Computed values

| crystal | symmetry | system | functional | remark | result |
|---|---|---|---|---|---|
| layered hexagonal (held flat) AlN with Gd on 16.7% of the cation sites | - | clamped to the wurtzite phase's (0001) plane at 0% biaxial strain, one quasi-random Al40Gd8N48 cell | DFT-LDA | not checked against measurements | lattice constant a 3.208 Å; lattice constant c 4.660 Å |
| Hf(CH3NCH2)(N(CH3)2) adsorbed on Si-terminated HfSi(210) (axes b < c < a) | - | - | rev-vdW-DF2 | this method missed its lab check | formation energy w.r.t. Hf(s) + CH4(g) + NH3(g) + H2(g) 1.61 eV |
| tantalum mononitride (TaN) | P-6m2, hexagonal | C interstitial migration, C on the N site with that atom kicked out in the ground state, at the highest saddle point for 3D diffusion, where C has 3 Ta and 3 N neighbors | r²SCAN | - | d_min(C-Ta) 1.97 Å; d_min(C-N) 2.11 Å; distance between the C atom and the closest N site of the perfect lattice 1.81 Å; carbon hopping distance 1.85 Å |
| sphalerite-type Al0.67Sc0.33N with Zn and Ti occupying 4.17% and 4.17% of the cation sublattice, respectively | - | fully relaxed, single Al28Sc16Ti2Zn2N48 SQS | DFT-LDA | not checked against measurements | lattice constant a 4.510 Å |
| β-gallium(III) oxide | C2/m, monoclinic | N interstitial (N_i), charge +2, spin 1/2, about C1 symmetry, nucleus: Ga with 6 O at 1.89 to 2.21 Å, 2.78 Å from the atom with the most spin | DD-PBE0 on HSE06 geometries | the isotropic part lacks core polarization | ⁶⁹Ga isotropic hyperfine coupling 35.1 MHz; ⁶⁹Ga anisotropic hyperfine parameter b (A∥ = a + 2b) 1.98 MHz |
| gas-phase reaction As(OEt)3 + NH3 → As(NH2)(OEt)2 + EtOH | - | - | transition-state theory on PBE0-D3(BJ) | not checked against measurements; the barrier from the reactants' complex may be much higher | log10 of the reaction frequency per molecule (s⁻¹) in 100 Pa of co-reactant at 200 °C -7.1; log10 of the reaction frequency per molecule (s⁻¹) in 100 Pa of co-reactant at 300 °C -5.5; log10 of the reaction frequency per molecule (s⁻¹) in 100 Pa of co-reactant at 400 °C -4.4 |
| Cu adatom on Cu(110) | - | - | GGA-PBEsol | the same calculation in r2SCAN+rVV10 missed its lab check on barriers | adatom migration barrier for hopping in the most favourable direction 0.325 eV; hopping diffusion barrier along the second easiest direction 1.345 eV; adatom–surface atom exchange barrier, E_ex 0.390 eV |
| amorphous indium-gallium oxide (1:1 In:Ga) | - | O atom (bonded to 2 In and 1 Ga at 1.83 to 2.15 Å), undefected host, quenched structure no. 3 | r²SCAN | such values missed their lab check; a learned potential made the glass | ¹⁷O NMR quadrupolar coupling parameter C_Q 4.71 MHz; electric field gradient asymmetry parameter 0.46 |
| gaseous ZrCpCl | - | name: chloro(cyclopentadienyl)zirconium | ωB97M-V//ωB97X-D3(BJ) | - | ΔE for cation relaxation from the neutral equilibrium structure -0.04 eV |
| ClF3 on 4H-SiC(0001) terminated by one H atom per surface Si atom | - | coverage 1.02 × 10¹⁴ cm⁻², molecular state | r2SCAN+rVV10 | at best metastable, as a reacted form is lower in r2SCAN+rVV10 | net QTAIM charge of the adsorbate -0.10 e; change in vacuum level on adsorption 0.44 eV |
| one Sr adatom on Stone-Wales-defective free-standing graphene | - | saddle-point geometry for through-sheet diffusion | r2SCAN+rVV10 | - | atom-to-midplane distance of the sheet 0.20 Å; Bader charge of Sr 1.43 e; site-projected moment of Sr (Hirshfeld scheme) 0.04 Bohr magnetons; spin moment of the whole cell (N↑ − N↓) 0 Bohr magnetons; shortest Sr–C interatomic distance 2.18 Å; energy cost of deforming the sheet 10.85 eV |
| cubic yttria | Ia-3, cubic | Si-O pair (Si_Y–O_i), charge +1, on the Y site with 6 O at 2.25 to 2.33 Å, atom: Si with 4 O at 1.65 to 1.75 Å, part of the defect | r²SCAN | - | QTAIM atomic charge of Si in the ground state 3.15 e |
| N at the Ir(111)‖3C-SiC(111) coincidence interface, SiC being Si-terminated | - | most stable interstitial site, one solute atom per 0.77 nm², matched at 4:3 surface cells, rotated by 30°, SiC strained by 1.9% and 1.9% | r²SCAN | not checked against measurements; an idealized interface, with no sites tried inside the SiC | segregation energy relative to an interstitial site in bulk Ir (negative = favorable segregation) -1.79 eV |
| the gas-phase reaction Pt(MeCp)Me3 + H2O → PtMe3(OH) + MeCpH | - | - | transition-state theory on ωB97M(2)//PBE0-D3(BJ) | not checked against measurements; the saddle lies below the separated products; a structure keeps a stray imaginary mode; the barrier from the reactants' complex may be much higher | log10 of the reaction frequency per molecule (s⁻¹) in 100 Pa of co-reactant at 200 °C -11.4; log10 of the reaction frequency per molecule (s⁻¹) in 100 Pa of co-reactant at 300 °C -7.9; log10 of the reaction frequency per molecule (s⁻¹) in 100 Pa of co-reactant at 400 °C -6.4 |
| diamond-cubic germanium | - | Ru interstitial (Ru_i) | DD-RSH-CAM | this charge state isn't settled | r_min(Ru–Ge), charge state q = +2 2.50 Å; r_min(Ru–Ge), charge state q = 0 2.46 Å; r_min(Ru–Ge), charge state q = -1 2.44 Å |
| aqueous oxidation of the Si-H bond of Si(OSiH3)(SiH3)2-H (a cluster model of silicon's native oxide) by H2O2 | - | reactants plus 3 explicit H2O, etchant conc. 1 M, multistep oxidative route | PBE0-D3(BJ)/SMD//B3LYP-D4 | this method missed its lab check; in ωB97M-V/SMD it lies below a neighboring minimum, so is no barrier from that side | Gibbs free energy of the first transition state (Si-O bond formation and 2 H transfers) relative to the separated reactants at 25 °C 69.8 kJ mol⁻¹ |